Calculated properties

Compound & Case & Theory & Mean length of its Si-O bonds to the surface (before the kick) [Å] & Si-F bond length within the group (before the kick) [Å] & sum of Bader charges over the group's atoms prior to recoil [e] & net Bader charge of the kicked silicon atom prior to recoil [e] & Mean Bader charge on the bonded O neighbors before the kick [e] \\
\hline
(101)-oriented α-cristobalite SiO$_{2}$ with surface fluorine at an areal density of 4.9 × 10¹⁴ cm⁻² & recoil ejection of SiF from the surface, COM kick to SiF along the outward normal, 3 Si-O bonds to slab, group's Si at depth 1.45 Å from topmost atom, A$_{cell}$ = 1.63 nm², T = 0 K & r2SCAN meta-GGA & 1.61 & 1.57 & 2.41 & 3.24 & -1.62 \\